{"formula": "Zn2SnO4", "sg": "P4122", "case": "Na on Sn's site", "xc": "DFT-r2SCAN", "unpaired electrons (charge +1)": 0.0, "unpaired electrons (charge 0)": 1, "unpaired electrons (charge -1)": 0.0, "unpaired electrons (charge -2)": 1, "unpaired electrons (charge -3)": 0.0}
{"formula": "aqueous-phase deprotonation reaction [Y(H3SiO4)(H2O)7]²⁺ → [Y(H3SiO4)(OH)(H2O)6]⁺ + H⁺", "case": "ligand, in any protonation state: silicate", "xc": "r²SCAN-D4/SMD//B3LYP-D4 with no outer waters and a literature proton hydration energy", "remark": "the same calculation in ωB97M-V/SMD missed its lab check; the method's mean absolute error on like measurements is 4.0 log units", "pKa at 25 °C": 7.5}
{"formula": "a-InGaO (In:Ga = 1:5)", "case": "O atom (bonded to 1 In and 2 Ga; 3.00 Å from the defect) at interstitial H (charge -1; as a hydroxyl; nearest metals Ga at 2.4 Å, In at 2.6 Å, Ga at 2.7 Å, Ga at 2.9 Å and Ga at 2.9 Å)", "xc": "HSE06 on r²SCAN geometries", "remark": "such values missed their lab check; a learned potential made the glass; metals trap two of the electrons, and in HSE06 such forms are almost never as stable as charge +1", "quadrupole coupling C_Q of ¹⁷O [MHz]": 4.76}
{"formula": "amorphous In-Ga-Zn-O (In:Ga:Zn = 10:1:1)", "case": "O atom (bonded to 3 In and 1 Zn; 2.63 Å from the defect) at an O vacancy holding one H (charge -1; as H on metal; the missing O was bonded to 4 In; nearest metals In at 1.7 Å, In at 1.9 Å, In at 2.6 Å, In at 2.6 Å and In at 4.0 Å)", "xc": "LAK on r²SCAN geometries", "remark": "such values missed their lab check; a learned potential made the glass; it may ionize in a larger cell; metals trap two of the electrons, and in HSE06 such forms are almost never as stable as charge +1", "quadrupole coupling C_Q of ¹⁷O [MHz]": -3.48}
{"formula": "C54-type TiSi2(001), clean and reconstructed, after Br adsorption at 7.7 nm⁻²", "case": "in-plane supercell area: 1.57 nm2", "xc": "RPBE//r²SCAN+rVV10", "remark": "a rebuilt layer, which a real surface needn't reach", "work function [eV]": 5.13, "change in work function from the unmodified surface [eV]": 0.83}
{"formula": "a-GaZnO (Ga:Zn = 2:1)", "case": "Ga atom (bonded to 4 O; 4.00 Å from the defect) at an O vacancy (charge 0; the missing O was bonded to 2 Ga and 2 Zn; nearest metals Zn at 2.1 Å, Ga at 2.2 Å, Ga at 2.2 Å, Zn at 2.3 Å and Ga at 3.5 Å)", "xc": "DFT-r2SCAN", "remark": "not checked against measurements; a learned potential made the glass; with the core hole its sign may differ", "initial-state Ga 1s binding-energy shift (relative to its element's mean in the defect-free film) [eV]": -0.02, "initial-state Ga 1s binding-energy shift (relative to the same atom without the defect) [eV]": -0.44}
{"formula": "wet-etch reaction in which liquid water breaks the Si-Si bond of silicon modeled as a Si(OH)3-SiH2SiH3 cluster", "case": "associative mechanism, in pure water, 3 extra water molecules treated explicitly", "xc": "ωB97M-V/C-PCM//B3LYP-D4", "remark": "this method missed its lab check; the change with temperature is unreliable", "log10 of the Eyring rate per bond in s⁻¹ (80 °C, in pure water)": -2.9, "log10 of the Eyring rate per bond in s⁻¹ (160 °C, in pure water)": -1.7}
{"formula": "gaseous BCl3", "case": "name: boron trichloride", "xc": "binary-encounter-Bethe (BEB) theory on G0W0 levels//ωB97X-D3(BJ)", "remark": "not checked against measurements", "electron energy at the peak of the ionization cross section [eV]": 70}
{"formula": "the reaction Si(CH3)3(OC(CH3)(CHC(CH3)(O)))* → acac* + Si(CH3)3* on Cu(111)", "case": "acac: acetylacetonate", "xc": "RPBE//rev-vdW-DF2", "energy of the transition state relative to the gas-phase reactant [eV]": 2.61}
{"formula": "initially bare Ru(10-10), after adsorbing 6.5 F per nm²", "case": "reaction F(g) → F(surface), 0.92 nm² cell", "xc": "rev-vdW-DF2//r²SCAN+rVV10", "remark": "r2SCAN+rVV10 missed its lab check; its electronic state is in doubt; r2SCAN+rVV10's magnetism here may be an artefact", "mean reaction energy (from zero up to this coverage) [eV]": -4.41}
{"formula": "cubic Al2Pt", "sg": "Fm-3m", "case": "Os diffusion via vacancies, substituting for Al, as a complex with a vacant Al site", "xc": "DFT-r2SCAN", "remark": "not checked against measurements; activation energies built on it missed their lab check", "migration barrier (in all three dimensions) [eV]": 2.71, "top of the highest hop in which the guest moves (above the lowest guest-vacancy pair) [eV]": 2.71}
{"formula": "monoclinic ZrO2", "case": "substitutional Tc impurity at the Zr site, charge -1, spin 1, about C1 symmetry, nucleus: Zr with 7 O at 2.06 to 2.28 Å, 3.34 Å from the atom with the most spin", "xc": "DFT-HSE06", "remark": "hardly checked against measurements for such a metal; the isotropic part lacks core polarization", "axial ⁹¹Zr hyperfine coupling b (A∥ = a + 2b) [MHz]": -0.46}
{"formula": "isolated Sn adatom at a close-packed step edge of Ir(100)", "xc": "transition-state theory on PBEsol with r²SCAN+rVV10's prefactor", "remark": "the same calculation in r2SCAN+rVV10 missed its lab check on barriers", "rate per path of hopping on the terrace (25 °C) [s⁻¹]": 0.31, "rate per path of hopping on the terrace (100 °C) [s⁻¹]": 120, "rate per path of hopping on the terrace (250 °C) [s⁻¹]": 110000, "rate per path of hopping on the terrace (400 °C) [s⁻¹]": 5e+06}
{"formula": "α-cristobalite SiO2(101) with 4.9 single silanols per nm²", "case": "etch step (*O)TiF3 + HF(g) + H2O(g) → *OH + H2O(g) + TiF4(g) (HF breaking the last Ti-O back bond, with H2O as the proton's relay; once the site has reacted with 2 HF; Ti in place of the reacting Si atom; the site also has a dative bond to *OH), 1.63 nm² cell", "xc": "rev-vdW-DF2//r²SCAN+rVV10", "remark": "not checked against measurements", "co-adsorption energy of both molecules before reaction (negative if bound) [eV]": -1.40}
{"formula": "H-terminated (111) face of diamond, one H on every top C atom", "case": "ordered monolayer of the alkyne C10H18 (C-H* + R-C≡CH → C-CH=CHR*, R = octyl), 1-molecule cell, 4.56 molecules/nm²", "xc": "optB88-vdW on rev-vdW-DF2 geometries", "remark": "not checked against measurements", "reaction energy per molecule (from the uncoated surface and the gas, negative if favourable) [eV]": -2.10}
{"formula": "amorphous In-Ga-Zn-O (In:Ga:Zn = 1:3:6)", "case": "Zn atom (with a share of the trapped electrons; neighbours O at 1.92, 2.01 and 2.16 Å; nearest metal Zn at 2.43 Å; 1.52 Å from the defect) at an O vacancy (charge 0; the missing O was bonded to 1 Ga and 3 Zn; nearest metals Zn at 1.5 Å, Ga at 2.2 Å, Zn at 2.4 Å, Zn at 2.6 Å and Ga at 3.1 Å)", "xc": "HSE06 on r²SCAN geometries", "remark": "such values missed their lab check; a learned potential made the glass; it may ionize in a larger cell", "quadrupole coupling C_Q of ⁶⁷Zn [MHz]": 31.5, "field-gradient asymmetry η": 0.51}
{"formula": "Si(111) with CH3 chemisorbed on all top-layer Si atoms, one per atom", "case": "C atom (in C2H4; bonded to 2 H and C, and to Si of the surface) of reacted C2H4 (turned into C3H7 (with CH3 from the slab, on Si)), at a coverage of 0.87/nm²", "xc": "HSE06 ΔSCF on r²SCAN+rVV10 geometries", "remark": "other products may be lower", "core-level C 1s binding energy (from the vacuum level of the adsorbate-free surface, calibrated to one measured line) [eV]": 288.04}
{"formula": "amorphous In-Zn oxide (In:Zn = 1:5)", "case": "O atom (bonded to 4 Zn; 3.73 Å from the defect) at interstitial H (charge -1; as H on metal; nearest metals Zn at 1.6 Å, Zn at 1.6 Å, Zn at 2.6 Å, Zn at 2.7 Å and Zn at 2.9 Å)", "xc": "HSE06 on r²SCAN geometries", "remark": "such values missed their lab check; a learned potential made the glass; the structure isn't a minimum in HSE06; usually not the lowest form at this charge; includes a lasting rearrangement of the glass", "quadrupole coupling C_Q of ¹⁷O [MHz]": 2.56}
{"formula": "surface reaction cyclo[CCH2CHCHCH](ads) → cyclo[CCHCHCHCH](ads) + H(ads) on HfN(100) with mixed Hf/N termination", "xc": "rev-vdW-DF2", "C-H distance in the transition state (breaking bond) [Å]": 1.44, "magnitude of the transition state's imaginary frequency (rigid slab) [cm-1]": 772, "net Bader charge on the adsorbate in the transition state [e]": -1.37, "zero-point correction to the forward barrier [eV]": -0.09}
{"formula": "3C-SiC", "sg": "F-43m", "case": "substitutional Cr impurity at the C site, charge state +2, 2 unpaired electrons, off-site Cr resembling a vacancy-interstitial pair", "xc": "HSE06 (partly with r²SCAN force constants) + T-matrix", "remark": "not checked against measurements; the defect's scattering is probably a little low; a charged defect's resonance can depend on the cell's size; leaves out scattering by the defect's spin or reorientation; from a small supercell, whose images affect the defect strongly; the force constants are rough", "lowest resonant phonon-scattering frequency (sharp or broad, from the scattering phase shifts) [THz]": 3.4}
{"formula": "amorphous In-Ga-Zn-O (In:Ga:Zn = 1:3:2)", "case": "Ga atom (bonded to 4 O; 3.68 Å from the defect) at interstitial H (charge -1; as H on metal; nearest metals Zn at 1.7 Å, Zn at 1.7 Å, Ga at 2.6 Å, Ga at 3.0 Å and Zn at 3.6 Å)", "xc": "HSE06 on r²SCAN geometries", "remark": "such values missed their lab check; a learned potential made the glass; usually not the lowest form at this charge", "quadrupole coupling C_Q of ⁷¹Ga [MHz]": 17.0}
{"formula": "BN", "sg": "F-43m", "case": "C on N's site next to C on N's site, charge -1, spin 1/2, about C2v symmetry, nucleus: N with 4 B at 1.55 to 1.58 Å, 2.56 Å from the atom with the most spin, mean of 4 alike", "xc": "r²SCAN on HSE06 geometries", "remark": "in a test radical the isotropic part was over 25% off the all-electron value", "isotropic ¹⁴N hyperfine coupling a [MHz]": 2.00, "axial ¹⁴N hyperfine coupling b (A∥ = a + 2b) [MHz]": 0.84}
{"formula": "trigonal Al3Pd2", "sg": "P-3m1", "case": "freestanding [2-1-10]-oriented nanowire, 1.2 nm in diameter,, 30-atom Al18Pd12 repeat unit", "xc": "RPBE on rescaled r²SCAN geometries", "remark": "this method missed its lab check on elements' work functions", "work function [eV]": 4.21}
{"formula": "ordinary Si-Si bond with an additional hydrogen atom close to the interface between SiO2 and fully relaxed Si0.5Ge0.5(001)", "case": "0.7 Å from interface 2 on the Si0.5Ge0.5 side", "xc": "DFT-HSE06", "remark": "one site in one model; not checked against measurements", "passivation reaction energy (negative if exothermic) exchanging atoms with H2 molecules (Fermi level at mid-gap of Si0.5Ge0.5) [eV]": 1.03}
{"formula": "monoclinic ZnGaInO4", "sg": "P2/m", "case": "complex formed by a substitutional Li impurity at the Zn site and a substitutional N impurity at the O site, ordered-cation model, O site with local environment Ga×2, Zn×2, mean 2.03 Å, N↑ − N↓ equivalent to 1 μB at q = -1 and 0 μB at q = -2", "xc": "DFT-HSE06", "remark": "the pair isn't bound at some charges; from an extrapolated curve; such barriers missed their lab check, and real ones can be far lower", "classical capture barrier from the configuration-coordinate curves (hole capture at charge -2) [eV]": 0.47}
{"formula": "erbium-doped ZrO2, antipolar orthorhombic phase (Pbca), 6.25% of cation sites doped, 1.56% of oxygen sites vacant as compensation", "case": "0% biaxial strain relative to the polar phase's (001) plane, lowest-energy orientation for this phase, one Zr30Er2O63 SQS cell", "xc": "HSE06 on r²SCAN+rVV10 geometries", "remark": "not checked against measurements; 4f levels left out", "highest filled level relative to the polar Pca21 film's (aligned at the anions) [eV]": -0.11, "lowest empty level relative to the polar Pca21 film's (aligned at the anions) [eV]": -0.03}
{"formula": "amorphous Ga2O3", "case": "Ga atom (bonded to 4 O; 2.99 Å from the defect) at an O vacancy with one H 2.3 Å away (charge -1; as H on metal; the missing O was bonded to 3 Ga; the metals nearest to the vacant site are Ga at 1.0 Å, Ga at 1.7 Å, Ga at 3.0 Å, Ga at 3.5 Å and Ga at 3.6 Å)", "xc": "DFT-r2SCAN", "remark": "not checked against measurements; a learned potential made the glass; metals trap two of the electrons; includes a lasting rearrangement of the glass; without the cell's charged background, about 0.2 eV higher per unit of positive charge; with the core hole its sign may differ", "initial-state Ga 1s binding-energy shift (relative to its element's mean in the defect-free film) [eV]": -0.13, "initial-state Ga 1s binding-energy shift (relative to the same atom without the defect) [eV]": -0.23}
{"formula": "tetragonal Al2Cu", "sg": "I4/mcm", "case": "freestanding 3.11 nm (110) film, 29 atomic planes, both surfaces truncated at the Al plane 1.35 Å above the next Al plane, ordered array of 4.9 H adatoms per nm² on the upper surface, current in the [001] direction at 300 K, site-projected within atomic spheres", "xc": "DFT-r2SCAN", "share of the ballistic conductance (layer 18 from the top, Al) [%]": 1.6, "share of the ballistic conductance (layer 19 from the top, Cu) [%]": 8.1, "share of the ballistic conductance (layer 20 from the top, Al) [%]": 1.5, "share of the ballistic conductance (layer 21 from the top, Al) [%]": 3.3, "share of the ballistic conductance (layer 22 from the top, Al) [%]": 1.5, "share of the ballistic conductance (layer 23 from the top, Cu) [%]": 7.7}
{"formula": "amorphous In-Ga-Zn-O (In:Ga:Zn = 2:1:1)", "case": "defectless", "xc": "HSE06 on r²SCAN geometries", "remark": "such values missed their lab check; a learned potential made the glass", "mean size of the quadrupole coupling C_Q of ⁶⁷Zn (highest of 8 quenched samples) [MHz]": 26.8, "scatter (1σ) of the mean size of the quadrupole coupling C_Q of ⁶⁷Zn (over 8 quenched samples) [MHz]": 2.2, "mean size of the quadrupole coupling C_Q of ⁷¹Ga (mean over 8 quenched samples) [MHz]": 16.7, "mean size of the quadrupole coupling C_Q of ⁷¹Ga (lowest of 8 quenched samples) [MHz]": 14.4, "mean size of the quadrupole coupling C_Q of ⁷¹Ga (highest of 8 quenched samples) [MHz]": 18.2, "scatter (1σ) of the mean size of the quadrupole coupling C_Q of ⁷¹Ga (over 8 quenched samples) [MHz]": 1.2}
{"formula": "tetragonal ordered In0.5Al0.5P", "sg": "P-4m2", "case": "substitutional Ge impurity at the P site, using elemental reference phases for the atomic chemical potentials", "xc": "rev-vdW-DF2 with HSE06 band edges", "remark": "not checked against measurements", "formation energy with Fermi level in mid gap [eV]": 1.50, "most stable charge with Fermi level in mid gap [e]": -1}
{"formula": "amorphous MgSiO3", "case": "reaction Mg-O + NH3 → Mg-NH2 + H-O of one molecule with one Mg-O bond, at one 2.19 Å bond picked as typical, with the attacked Mg bonded to 6 O, and the leaving O to 1 Si and 3 Mg at angles of 90°, 90° and 99° to the bond", "xc": "PBE0-D3(BJ) on r²SCAN+rVV10 geometries", "remark": "a learned potential made the glass; leaves out any barrier to the bond's final parting; a higher saddle may lie on the way", "computed gap of the cell at Γ (at the transition state) [eV]": 5.59}
{"formula": "TS1 (aqueous Mo–O cleavage by HF2⁻, MoO2(OH)-OMoO2OH cluster model of MoO3)", "case": "6 further explicit waters, etchant at 1 mol/L, a path on which the metal first binds the new group; at this point: Mo-F forms", "xc": "B3LYP-D4/C-PCM", "Mo-O distance (bond to the leaving group) [Å]": 1.806, "magnitude of the imaginary frequency [cm-1]": 90, "Mo-F distance (forming bond) [Å]": 2.841, "angle between the forming bond and the bond to the leaving group [degrees]": 76}